* W3Mo3RhPt (P-4m2), neutral Rh-on-Pt antisite, 32-atom cell: DFT-r2SCAN D(E) averaged from about 0.4 eV below to about 0.4 eV above E_F 0.906 states/eV per atom